Computed values

compound; case; method; remark; result
gaseous MoCp2Br⁺; cation of: bromobis(cyclopentadienyl)molybdenum; ωB97M-V//ωB97X-D3(BJ); a ground state's spin is unsure; ground-state multiplicity 1
gaseous AgMe; -; ωB97M-V//PBE0-D3(BJ); -; spin multiplicity of the ground state 1
gaseous Mo(NtBu)2Br⁻; anion of: bromobis(tert-butylimido)molybdenum; ωB97M-V//ωB97X-D3(BJ); -; ground-state multiplicity 1
gaseous TaH2⁺; cation of: tantalum dihydride; ωB97M-V//ωB97X-D3(BJ); -; ground-state multiplicity 3